DFT results

| Compound | Symmetry | Functional | Result |
|---|---|---|---|
| BaPb2(CO3)2F2 | R-3m | r2SCAN+rVV10 | B_0 60 GPa |
| HoNi5Ge3 | Pnma | r2SCAN meta-GGA | product of resistivity and electron mean free path along the least favourable axis 37.8 ×10⁻¹⁶ Ω m² |
| γ-BiB3O6 | - | r2SCAN meta-GGA | elastic tensor component C11 336 GPa; elastic tensor component C12 50.0 GPa; elastic tensor component C13 59.1 GPa; elastic tensor component C22 362 GPa; elastic tensor component C23 65.1 GPa; elastic tensor component C33 269 GPa |
| BaZnSi | P63/mmc | r2SCAN meta-GGA | product of resistivity and electron mean free path along the least favourable axis 131 ×10⁻¹⁶ Ω m² |